Simulation summary

1. organosilicate glass (SiCOH) with one methyl group to three Si (modelled as Si30C10O55H30), one triplet O2 molecule, at one cell's bottleneck, in a ring of 11 Si and 11 O atoms, centred 1.31 Å from the nearest atom of the undisturbed glass, closest contact O to H 2.35 Å, at the transition state: r²SCAN+rVV10 (remark: the glass is a bond-switching model; the search can miss sites where the gas takes an electron or reacts) harmonic wavenumber of the guest with the glass held still (highest mode) 1640 cm-1, harmonic wavenumber of the guest with the glass held still (2nd highest mode) 190 cm-1, harmonic wavenumber of the guest with the glass held still (3rd highest mode) 170 cm-1, harmonic wavenumber of the guest with the glass held still (4th highest mode) 140 cm-1, harmonic wavenumber of the guest with the glass held still (5th highest mode) 90 cm-1
2. loss of neutral SiCl2 on electron ionization of gaseous SiCl2(NiPr2) to leave a rearranged NiPr2⁺ cation and 2 free electrons: ωB97M-V//ωB97X-D3(BJ) (remark: not checked against measurements) thermochemical threshold energy at 0 K 7.14 eV
3. silicon (100)-(2×1) with a single hydrogen on each dimer atom, etch step H2O2(g) → H2O (near the surface, with no covalent bond to it) + O (on its neighbour Si and the site's own Si), with the surface's Si-Si (the named bond) parted (the first reaction of H2O2 near the Si-Si back bond of (*Si)2Si(OH)2; once the site has reacted with 1 H2O), 1.18 nm² supercell: r²SCAN+rVV10 (remark: this method missed its lab check on barriers; another bond may react more easily) activation barrier (from the adsorbed state) 0.68 eV, transition-state energy (relative to the separated reactants) 0.08 eV, reverse barrier 5.88 eV
4. the reaction CNC(CH2)NC* → CH2CNC* + CN* on Ru(0001) precovered with 3.9 CN per nm², 1.02 nm² cell: rev-vdW-DF2 (remark: this method missed its lab check on clean surfaces' barriers; the layer rearranges into a higher form than its reference, and a lower one may exist) activation barrier from the adsorbed reactant 1.13 eV, reverse activation barrier from the separately adsorbed products 0.47 eV
5. reactant complex of the gas-phase protolysis Ir(acac)(cod) + N2H4 → Ir(NH2NH)(cod) + Hacac, singlet; Hacac: acetylacetone (enol), acac: acetylacetonate, cod: 1,5-cyclooctadiene: ωB97M-V//ωB97X-D3(BJ) (remark: not checked against measurements) enthalpy at 298 K relative to the separated reactants -20.8 kJ/mol
6. a-Si3N4 slab terminated by NH2 (4.3 nm⁻²) and NH (4.3 nm⁻²), reaction [C5H7O2]* + TiCl4 → Cl* + [C5H7O2]TiCl3 at a full inhibitor layer of acetylacetone (enol) (bound by Hacac + NH2* → C5H7O2* + NH3; 3.4 per nm²), less one molecule per cell,, A = 1.16 nm², P = 10 Pa: transition-state theory on HSE06-D3(BJ)//r²SCAN+rVV10 (remark: not checked against measurements; its edge-sharing tetrahedra may be unusually reactive; one patch of a glass that a learned potential made; the slab has a lower form; with estimated vibrations) log10 of the net rate per site in s⁻¹, ignoring competing reactions (150 °C) -21.6, log10 of the net rate per site in s⁻¹, ignoring competing reactions (250 °C) -17.7, log10 of the net rate per site in s⁻¹, ignoring competing reactions (350 °C) -15.0
7. Gd-doped polar orthorhombic Hf0.5Zr0.5O2 (Pca2₁) with Gd on 6.25% of cation sites and charge-compensating vacancies on 1.56% of O sites, film orientation (111), biaxial strain +1%, one Hf15Zr15Gd2O63 SQS, switching path: uniform, via tetragonal: DFT (LDA) (remark: the same calculation in r2SCAN+rVV10 missed its lab check; the tetragonal structure is distorted; real films switch at far lower fields) intrinsic coercive field from the path's steepest slope (forward) 10.0 MV/cm, intrinsic coercive field from the path's steepest slope (backward) 7.8 MV/cm
8. gaseous ZnH(vinyl), name: hydrido(vinyl)zinc: ωB97M-V without VV10//ωB97X-D3(BJ) (remark: not checked against measurements) mean static electronic polarizability 7.75 Å³
9. zinc-blende ZnS, substitutional Sn on the Zn site, total magnetic moment 1 μB for q = +1 and 0 μB for q = 0: HISS + one-dimensional multiphonon theory with HSE06 coupling (remark: other routes probably dominate; such values missed their lab check badly, and real capture can be far faster) direct multiphonon capture cross-section at 300 K (electron capture at charge +1) 2.3e-20 cm²
10. cubic rhodium (Rh) [No. 225], bound vacancy–sulfur pair, S adjacent to 8 Rh, relative to the vacancy-free host and S2 gas: r²SCAN+rVV10 on rescaled r²SCAN geometries (remark: not checked against measurements) solution energy (without zero-point energy) 0.25 eV, solution energy (with zero-point energy from r2SCAN) 0.26 eV
11. RhSi [Pnma], N trapped at a vacancy of Rh, N next to 3 Si and 1 Rh: DFT (r2SCAN) (remark: not checked against measurements) binding energy of interstitial N to the vacancy (positive if they attract, without zero-point energy) 2.17 eV, binding energy of interstitial N to the vacancy (positive if they attract, with zero-point energy) 2.18 eV
12. conversion of adsorbed CH3C and adsorbed oxygen into adsorbed CH2C and adsorbed OH on Co(0001): RPBE//rev-vdW-DF2 activation barrier from the separately adsorbed reactants 1.43 eV
13. bare GaN(10-10), surface Ga atom (bonded to 3 N, and to O of the adsorbate; level with the adsorbate-free surface's top heavy atom) beside intact adsorbed EtOH, coverage 1.01 per nm²: HSE06 ΔSCF on r²SCAN+rVV10 geometries (remark: its lab check passed, but had no case like this; its calibration, in a metal, may not carry over; at best metastable, as a reacted form is lower) core-level Ga 2p3/2 binding energy (from the vacuum level of the adsorbate-free surface, calibrated to one measured line) 1121.85 eV
14. gas-phase dissociative ionization e⁻ + AlMe(OSiH3) → AlMe + SiH3O⁺ (rearranged) + 2 e⁻: PBE0-D3(BJ)//ωB97X-D3(BJ) (remark: not checked against measurements) thermochemical threshold energy at 0 K 10.51 eV
15. the aqueous equilibrium [Ti(OH)4(H2O)2] + C4H6O5 ⇌ [Ti(C4H3O5)(OH)(H2O)2] + 3 H2O, ligand, in any protonation state: L-malate: LC-ωPBE-D3(BJ)/SMD//B3LYP-D4 with no outer waters (remark: not checked against measurements, and ωB97M-V/SMD's mean absolute error on binding constants is 8.1 log units) log10 of the equilibrium constant at 25 °C 12.5
16. P-doped amorphous SiO2 (PSG) with eight Si atoms for every P atom (simulation cell Si32P4O74), reaction Si-O + HBr → Si-Br + H-O of one molecule with one Si-O bond, single reaction site picked for a low TS: breaking bond 1.63 Å, first shell of attacked Si 4 O, first shell of leaving O 2 Si, angle at leaving atom 127°: r²SCAN+rVV10 (remark: this method missed its lab check on reaction energies; the glass is a bond-switching model) reaction energy (from the free gas and the empty glass, negative if favourable) 0.26 eV